DFT results

According to r2SCAN+rVV10, GeSiS [P2221, orthorhombic] has a net magnetic moment μ of 0.00 μB per atom.
According to r2SCAN+D4, orthorhombic bismuth selenide [Pnma, orthorhombic] has a net magnetic moment μ of 0.00 μB per atom.
According to DFT (r2SCAN), HfIrZnAl [F-43m, cubic] has a net magnetic moment μ of 0.00 μB per atom.
At the DFT (r2SCAN) level, C7HN [Pnma] shows a net magnetic moment μ of 0.00 μB per atom.
According to DFT (r2SCAN), ZnFe2GeN4 [Pmn21, orthorhombic] has a net magnetic moment μ of 0.00 μB per atom.
According to r2SCAN+U, MnTiIrO6 [Pc, monoclinic] (remark: the magnetic order is undecided) has a net magnetic moment μ of 0.33 μB per atom.
According to DFT (r2SCAN), SrTeF6 [P212121, orthorhombic] has a net magnetic moment μ of 0.00 μB per atom.
According to DFT (r2SCAN), MnGaSi [Pmma, orthorhombic] has a net magnetic moment μ of 0.72 μB per atom.
At the r2SCAN+U level, Fe3CrMo2O12 [P-1] shows a net magnetic moment μ of 0.00 μB per atom.
At the r2SCAN+U level, HfWO4 [Pmc21, orthorhombic] (remark: the magnetic order is undecided) shows a net magnetic moment μ of 0.33 μB per atom.
According to r2SCAN+rVV10, Cr2IrSe5 [P-1, triclinic] has a net magnetic moment μ of 0.00 μB per atom.
At the DFT (r2SCAN) level, Cu2Zn2O3 [P63/mmc, hexagonal] (remark: the magnetic order is undecided) shows a net magnetic moment μ of 0.04 μB per atom.
According to DFT (r2SCAN), CoRhIn2 [Fm-3m, cubic] has a net magnetic moment μ of 0.00 μB per atom.
At the r2SCAN+U level, Li2V3O5 [P42/m, tetragonal] shows a net magnetic moment μ of 0.00 μB per atom.
At the DFT (PBEsol) level, tungsten diboride [Cmcm, orthorhombic] shows a net magnetic moment μ of 0.00 μB per atom.
According to DFT (r2SCAN), Sc2GaO4 [Immm] has a net magnetic moment μ of 0.00 μB per atom.